Sn3Ge5 [#8], biaxially strained by +3% in the (001) plane
functional: rSCAN
density of states within about 0.2 eV of the Fermi energy: 0.053 states/eV per atom